DFT results

At the DFT (LDA) level, the (112̄0) surface of rubidium hexafluorohafnate (space group P3̄m1) (thickness t = 9.1 Å) shows a VBM depth below vacuum of 8.18 eV.
According to r2SCAN+D3(BJ), a two-dimensional (2D) nanosheet of InGeTe (space group R3̄m) (2L) has a VBM depth below vacuum of 5.04 eV.